{"formula": "polar orthorhombic HfO2 (space group 29) with cation-site In at 6.25% and compensating O vacancies on 1.56% of the O sublattice", "case": "(111) film at -2% biaxial strain, one quasi-random Hf30In2O63 cell, uniform polarization reversal with oxygen crossing the cation planes, through Pbcm", "xc": "DFT-LDA", "remark": "not checked against measurements", "polarisation switching barrier [meV per formula unit]": 156.2, "relative energy of the reversed state (initial state = 0, dopants not redistributed) [meV per formula unit]": 9.8, "half the switched polarization along c [μC cm⁻²]": 66.7}
{"formula": "cation-deficient wurtzite ZnO with 2.08% of cation sites vacant to compensate Ge on 2.08% of cation sites", "case": "stress-free, one quasi-random Zn46GeO48 cell, uniform polarization reversal through the layered hexagonal structure", "xc": "r²SCAN+rVV10", "remark": "not checked against measurements", "polarisation switching barrier [meV per formula unit]": 92.2, "relative energy of the reversed state (initial state = 0, dopants not redistributed) [meV per formula unit]": 0.0, "half the switched polarization along c [μC cm⁻²]": 85.1}
{"formula": "Be-Ge co-doped wurtzite GaN with 25% Be and 25% Ge on the cation sites", "case": "stress-free, one quasi-random Ga24Be12Ge12N48 cell, uniform polarization reversal through the layered hexagonal structure", "xc": "GGA-PBEsol", "remark": "not checked against measurements", "polarisation switching barrier [meV per formula unit]": 438.7, "relative energy of the reversed state (initial state = 0, dopants not redistributed) [meV per formula unit]": 7.5, "half the switched polarization along c [μC cm⁻²]": 142.7}
{"formula": "cation-deficient wurtzite Zn0.67Mg0.33O with 6.25% of cation sites vacant to compensate In on 12.5% of cation sites", "case": "stress-free, one quasi-random Zn23Mg16In6O48 cell, uniform polarization reversal through the layered hexagonal structure", "xc": "r²SCAN+rVV10", "remark": "not checked against measurements", "polarisation switching barrier [meV per formula unit]": 8.5, "relative energy of the reversed state (initial state = 0, dopants not redistributed) [meV per formula unit]": 1.0, "half the switched polarization along c [μC cm⁻²]": 52.6}
{"formula": "wurtzite AlN with Mg on 25% of the cation sites and Hf on 25% of the cation sites, with the dopants confined to every second basal plane", "case": "stress-free, Al24Mg12Hf12N48 cell, lowest unconstrained path found for polarization reversal in 48 formula units", "xc": "r²SCAN+rVV10", "remark": "not checked against measurements", "polarisation switching barrier [meV per formula unit]": 37.4}
{"formula": "polar orthorhombic HfO2 (space group 29) with cation-site Sc at 6.25% and compensating O vacancies on 1.56% of the O sublattice", "case": "(111) film at 0% biaxial strain, one quasi-random Hf30Sc2O63 cell, uniform polarization reversal through the tetragonal structure", "xc": "r²SCAN+rVV10", "remark": "not checked against measurements", "polarisation switching barrier [meV per formula unit]": 67.5, "relative energy of the reversed state (initial state = 0, dopants not redistributed) [meV per formula unit]": 5.8, "half the switched polarization along c [μC cm⁻²]": 50.3, "spontaneous polarisation normal to the film surface, P_s,⊥ [μC cm⁻²]": 29.3}
{"formula": "polar orthorhombic (Pca21) HfO2 with Ho on 12.5% of the cation sites and compensating vacancies on 3.12% of the O sites", "case": "stress-free, one quasi-random Hf28Ho4O62 cell, uniform polarization reversal through the tetragonal structure", "xc": "r²SCAN+rVV10", "remark": "not checked against measurements", "polarisation switching barrier [meV per formula unit]": 40.4, "relative energy of the reversed state (initial state = 0, dopants not redistributed) [meV per formula unit]": 36.0, "half the switched polarization along c [μC cm⁻²]": 37.7}
{"formula": "wurtzite Al0.67Sc0.33N with Zn on 8.33% of the cation sites and O on 8.33% of the anion sites", "case": "stress-free, one quasi-random Al28Sc16Zn4N44O4 cell, lowest unconstrained path found for polarization reversal in 48 formula units", "xc": "GGA-PBEsol", "remark": "not checked against measurements", "polarisation switching barrier [meV per formula unit]": 52.1}